Computed values

At the r2SCAN meta-GGA level, Pd3Te2 (Cmcm) shows a plasma frequency of 4.76 eV, a rms Fermi velocity of 5.74 ×10⁵ m/s, a resistivity times mean free path of 13.3 ×10⁻¹⁶ Ω m², a lowest plasma frequency of 3.51 eV, a highest plasma frequency of 5.52 eV and a resistivity times mean free path along best axis of 10.4 ×10⁻¹⁶ Ω m².
At the r2SCAN+rVV10 level, Au4Bi3Sn2 (C2/m) shows a plasma frequency of 6.93 eV, a rms Fermi velocity of 10.0 ×10⁵ m/s, a resistivity times mean free path of 10.9 ×10⁻¹⁶ Ω m², a lowest plasma frequency of 6.74 eV, a highest plasma frequency of 7.04 eV and a resistivity times mean free path along best axis of 10.1 ×10⁻¹⁶ Ω m².
At the r2SCAN meta-GGA level, AlZn3 (P4/mmm) shows a plasma frequency of 11.38 eV, a rms Fermi velocity of 15.9 ×10⁵ m/s, a resistivity times mean free path of 6.17 ×10⁻¹⁶ Ω m², a lowest plasma frequency of 11.08 eV, a highest plasma frequency of 11.52 eV and a resistivity times mean free path along best axis of 6.07 ×10⁻¹⁶ Ω m².
At the r2SCAN meta-GGA level, ordered Hf2.5Zr0.5C2 (C2/m) shows a plasma frequency of 2.67 eV, a rms Fermi velocity of 2.47 ×10⁵ m/s, a resistivity times mean free path of 21.8 ×10⁻¹⁶ Ω m², a lowest plasma frequency of 1.92 eV, a highest plasma frequency of 3.60 eV and a resistivity times mean free path along best axis of 13.2 ×10⁻¹⁶ Ω m².
At the r2SCAN meta-GGA level, AlAu2Sc (P63/mmc) shows a plasma frequency of 4.07 eV, a rms Fermi velocity of 4.78 ×10⁵ m/s, a resistivity times mean free path of 15.5 ×10⁻¹⁶ Ω m², a lowest plasma frequency of 3.39 eV, a highest plasma frequency of 4.37 eV and a resistivity times mean free path along best axis of 14.3 ×10⁻¹⁶ Ω m².
According to r2SCAN+rVV10, Ba2ZnSbS5 (Cmc21) has a plasma frequency of 1.50 eV, a rms Fermi velocity of 2.60 ×10⁵ m/s, a resistivity times mean free path of 63.1 ×10⁻¹⁶ Ω m², a lowest plasma frequency of 1.20 eV, a highest plasma frequency of 1.88 eV and a resistivity times mean free path along best axis of 50.2 ×10⁻¹⁶ Ω m².
At the r2SCAN meta-GGA level, SrNi4P3 (P4/mmm) shows a plasma frequency of 4.65 eV, a rms Fermi velocity of 4.58 ×10⁵ m/s, a resistivity times mean free path of 10.7 ×10⁻¹⁶ Ω m², a lowest plasma frequency of 1.96 eV, a highest plasma frequency of 5.53 eV and a resistivity times mean free path along best axis of 7.66 ×10⁻¹⁶ Ω m².
At the r2SCAN meta-GGA level, HfNiSb (P-6m2) shows a plasma frequency of 4.26 eV, a rms Fermi velocity of 4.24 ×10⁵ m/s, a resistivity times mean free path of 12.4 ×10⁻¹⁶ Ω m², a lowest plasma frequency of 4.00 eV, a highest plasma frequency of 4.75 eV and a resistivity times mean free path along best axis of 9.33 ×10⁻¹⁶ Ω m².
According to r2SCAN meta-GGA, TiRuIr2 (P4/mmm) has a plasma frequency of 6.77 eV, a rms Fermi velocity of 5.00 ×10⁵ m/s, a resistivity times mean free path of 5.98 ×10⁻¹⁶ Ω m², a lowest plasma frequency of 6.66 eV, a highest plasma frequency of 6.82 eV and a resistivity times mean free path along best axis of 5.84 ×10⁻¹⁶ Ω m².
At the r2SCAN+rVV10 level, Ba6FS5 (C2/m) shows a plasma frequency of 2.40 eV, a rms Fermi velocity of 5.46 ×10⁵ m/s, a resistivity times mean free path of 47.5 ×10⁻¹⁶ Ω m², a lowest plasma frequency of 2.28 eV, a highest plasma frequency of 2.61 eV and a resistivity times mean free path along best axis of 40.4 ×10⁻¹⁶ Ω m².
According to r2SCAN meta-GGA, ordered Zr3In0.75Al0.25 (P4/mmm) has a plasma frequency of 3.31 eV, a rms Fermi velocity of 3.67 ×10⁵ m/s, a resistivity times mean free path of 17.1 ×10⁻¹⁶ Ω m², a lowest plasma frequency of 3.17 eV, a highest plasma frequency of 3.37 eV and a resistivity times mean free path along best axis of 16.3 ×10⁻¹⁶ Ω m².
According to r2SCAN meta-GGA, As3PSc8Se4 (R-3m) has a plasma frequency of 4.18 eV, a rms Fermi velocity of 5.66 ×10⁵ m/s, a resistivity times mean free path of 16.7 ×10⁻¹⁶ Ω m², a lowest plasma frequency of 3.61 eV, a highest plasma frequency of 4.43 eV and a resistivity times mean free path along best axis of 14.9 ×10⁻¹⁶ Ω m².